DFT results

[r2SCAN+rVV10] bare amorphous InGaZnO4, surface O atom (bonded to Ga and In, and to Zn of the adsorbate; 0.1 Å below the adsorbate-free surface's top heavy atom) beside intact adsorbed ZnCl2, coverage 0.86 per nm² (remark: one small patch, and a learned potential made the glass): bond length O-Ga = 1.82 Å, bond length O-In = 2.11 Å, bond length O-Zn (to the adsorbate) = 1.91 Å